{"formula": "ordered Ge1.5Si1.5N4", "sg": "P-6", "case": "under biaxial strain of +3.6% in the (0001) plane, other dimensions fixed", "xc": "PET-OMat-S (machine-learned potential)", "energy relative to the unstrained cell [meV/atom]": 42.49, "mean in-plane stress, positive in tension [GPa]": 15.15}